{"formula": "ordered Fe₅Ga₀.₅Al₂.₅", "sg": "I422", "xc": "r²SCAN", "ρ_calc [g cm⁻³]": 6.27, "energy relative to the most stable decomposition products [meV atom⁻¹]": 133, "cohesive energy of the solid [eV/atom]": 4.30, "DOS at the Fermi level [per eV per atom]": 0.45}
{"formula": "In3CrF6", "sg": "R-3", "xc": "r²SCAN", "ρ_calc [g cm⁻³]": 5.15, "energy relative to the most stable decomposition products [meV atom⁻¹]": 21, "cohesive energy of the solid [eV/atom]": 3.94}
{"formula": "ordered Mg₀.₅Hg₀.₅SiP₂", "sg": "I4̄", "xc": "r²SCAN", "ρ_calc [g cm⁻³]": 4.01, "energy relative to the most stable decomposition products [meV atom⁻¹]": -5, "cohesive energy of the solid [eV/atom]": 3.46}
{"formula": "L12 NbRu₃", "sg": "Pm3̄m", "xc": "r²SCAN", "ρ_calc [g cm⁻³]": 11.33, "energy relative to the most stable decomposition products [meV atom⁻¹]": 46, "cohesive energy of the solid [eV/atom]": 6.46, "DOS at the Fermi level [per eV per atom]": 1.03}
{"formula": "Cu₂CdGeTe₂Se₂", "sg": "C2", "xc": "r²SCAN", "ρ_calc [g cm⁻³]": 5.84, "energy relative to the most stable decomposition products [meV atom⁻¹]": 21, "cohesive energy of the solid [eV/atom]": 3.10}
{"formula": "NbMoGaC", "sg": "P3̄m1", "xc": "r²SCAN", "ρ_calc [g cm⁻³]": 8.12, "energy relative to the most stable decomposition products [meV atom⁻¹]": 52, "cohesive energy of the solid [eV/atom]": 6.00, "DOS at the Fermi level [per eV per atom]": 0.46}
{"formula": "K₂SnO₃ (potassium stannate)", "sg": "Pnma", "xc": "r²SCAN+rVV10", "ρ_calc [g cm⁻³]": 3.96, "energy relative to the most stable decomposition products [meV atom⁻¹]": 14, "cohesive energy of the solid [eV/atom]": 4.14, "measured": "density 3.83 g/cm³ (X-ray density, X-ray diffraction)"}
{"formula": "CaMo₂O₄", "sg": "Fd3̄m", "xc": "r²SCAN+U+rVV10", "ρ_calc [g cm⁻³]": 5.19, "energy relative to the most stable decomposition products [meV atom⁻¹]": 56}